DFT results

- monoclinic BiSbS₃ [#8], 2D sheet, 2-layer: LAK calculated direct band gap 1.384 eV
- orthorhombic In₂GaNAs₂ [#44], (100) face, slab thickness = 3.8 Å: DFT-PBEsol ionization potential (IP) 5.36 eV
- orthorhombic MgSnGe₄O₆ [#25]: rVV10 orientationally averaged effective hole mass (harmonic average) 1.089 m₀, maximum phonon frequency at Γ (simulation cell) 551.3 cm^-1
- tetragonal VCr₂O₆ (vanadium chromium oxide) [#136], iron-on-vanadium substitution (Fe_V), 1 of 4 replaced: DFT-r2SCAN (remark: doubtful: it includes the strain energy of another functional's geometry) ΔE_sub 4.76 eV
- orthorhombic lithium thiogermanate [#63]: vdW-DF heat of formation -1.21 eV per atom
- rhombohedral YTi₃O₆ (yttrium titanium oxide) [#146]: optB88-vdW (remark: doubtful: it includes the strain energy of another functional's geometry) heat of formation -3.45 eV per atom
- trigonal In₂AlP₂As [#156], (11-20) face, slab thickness = 6.2 Å: DFT-PBE avg. NN distance rNN 2.477 Å, z_max − z_min of the slab's atomic positions 4.961 Å, shortest interatomic contact 2.331 Å
- monoclinic sodium trivanadate [#11], neutral oxygen vacancy (Vac_O) (site 1 of 8), periodic cell with 48 atoms: DFT-PBEsol net μ_spin per cell 1.995 Bohr magnetons, maximum local spin moment 0.251 Bohr magnetons
- trigonal SnSi₂Ge₃ [#156], (11-20) face, H-terminated 8.1 Å slab: DFT-PBEsol electron affinity (EA) 3.42 eV
- geikielite (magnesium titanate) [#148]: DFT-HSE06 calculated max. energy gap near EF 5.240 eV, calculated HOMO-LUMO gap 5.240 eV; vs observed: band gap = 3.7 eV (298 K)
- InGaSbBi [R3m]: PBE+D3(BJ) (remark: doubtful: it includes the strain energy of another functional's geometry) heat of formation 0.02 eV per atom
- cubic Sn₃PbS₄ (tin lead sulfide) [#221]: DFT (LDA) G_Hill 34.38 GPa, Hill-averaged Young's modulus 88.21 GPa, C11 167.0 GPa, C12 18.14 GPa, C44 19.29 GPa, νH 0.283
- monoclinic TiSn₃S₄Te₂Se₂ [#12]: WC (remark: doubtful: it includes the strain energy of another functional's geometry) mixing energy relative to TiSn₃S₄Te₄ and TiSn₃S₄Se₄ in the C2/m structure -2.568 meV/atom
- orthorhombic SiSn [#44], (100) face, H-terminated 6.3 Å slab: DFT-PBEsol nucleus-to-nucleus film thickness excluding hydrogen atoms 4.434 Å, minimum pair distance r_min (H atoms omitted) 2.339 Å
- ZrHf3O8 [Pmmm], neutral O vacancy (site 1 of 4), 24-atom cell: SCAN calculated max. energy gap near EF 2.531 eV, calculated HOMO-LUMO gap 0.810 eV
- monoclinic SnSi₅C₆ [#8], antimony-on-tin substitution (SbSn), 1 of 4 replaced: SevenNet-l3i5+D3(BJ) (machine-learned potential) ΔE_sub 0.24 eV
- orthorhombic NbW₂MoSe₈ (niobium tungsten molybdenum selenide) [#25], phosphorus-on-selenium substitution (PSe) (site 1 of 4), 1 of 16 replaced: PBE+D3(BJ) ΔE_sub 1.18 eV
- monoclinic InGaAlSb₃ (indium gallium aluminum antimonide) [#8], neutral interstitial antimony (Sbᵢ), periodic cell with 36 atoms: DFT-HSE06 calculated max. energy gap near EF 0.215 eV, calculated HOMO-LUMO gap 0.000 eV
- tetragonal scheelite bismuth vanadate [#88]: r²SCAN+rVV10 calculated max. energy gap near EF 2.413 eV, calculated HOMO-LUMO gap 2.413 eV
- orthorhombic InGaAlAs₃ (indium gallium aluminum arsenide) [#44], (100) face, slab thickness = 4.1 Å: DFT-PBEsol surface formation energy 0.56 J m⁻²
- ZrO2 [P42/nmc], (100) surface, 10.8 Å film: DFT-r2SCAN electron affinity (EA) 2.06 eV; vs observed: ZrO2 (phase not stated): electron affinity = 2.07 eV
- cubic Al₃GaAs₄ (aluminum gallium arsenide) [#215], beryllium-on-gallium substitution (BeGa), 1 of 4 replaced: DFT-PBEsol lattice constant a 5.644 Å, average distance from the impurity site to the 4 nearest atoms 2.276 Å, relative change in volume per atom -1.730 %
- monoclinic Fe₄NiPd₃B₈ (iron nickel palladium boride) [#8]: revPBE mixing energy relative to FeNiB₂ and FePdB₂ in the Pmn21 structure 17.78 meV/atom
- InGa2N3 [P63mc], Pb substituting for In, 1 in 6: HSEsol (remark: doubtful) net μ_spin per cell 0.500 Bohr magnetons, maximum local spin moment 0.137 Bohr magnetons